First-principles data

formula, space group, case, functional, remark, work function [eV], lab value
PdIr(10-11), R-3m, film 9.4 angstroms in thickness, r²SCAN+SOC, -, 5.11, -
TaNbN2(11-20), P-6m2, film 4.4 angstroms in thickness, LDA, -, 3.94, -
HfSeTe, -, sheet, PBE, -, 4.75, -
PaSO(110), F-43m, film 6.3 angstroms in thickness, r²SCAN, "doubtful: the cells may differ in a second way, such as a distortion that only some of them made, so their differences needn't come from the stated change", 2.83, -
CaGe(001), Cmcm, film 7.9 angstroms in thickness, r²SCAN, -, 3.51, -
B2 MgAu(110), -, film 11.5 angstroms in thickness, LDA, -, 4.37, -
RhSi(010), P21/c, film 4.6 angstroms in thickness, RPBE, -, 4.84, -
ScAuGe(110), F-43m, film 6.7 angstroms in thickness, HSE06, -, 4.27, -
AuAg3, -, "(0001) film, roughly 9 Å in thickness, outermost Ag sites occupied by Pt", WC, -, 5.62, -
GeAsSe, -, "neutral arsenic vacancy defect (Vac_As) in a sheet, 24-atom supercell", PBE, doubtful, 4.57, -
MnP-type NiGe(001), -, film 11.5 angstroms in thickness, PBE, -, 4.35, -
α-Ti(10-10), -, film 12.7 angstroms in thickness, PBEsol, -, 3.95, Ti (P63/mmc): work function 4.3 eV
HfZrTiSe6, -, sheet, WC, -, 5.27, -
CdO(001), Fm-3m, film 11.9 angstroms in thickness, PBE+D3, doubtful, 4.94, -
Cu2Al3(10-11), R-3m, film 7.3 angstroms in thickness, r²SCAN, -, 4.26, -
NaYAgIn, -, "(110) film, about 8 Å thick, with Zn for the outermost In", PBE, -, 3.15, -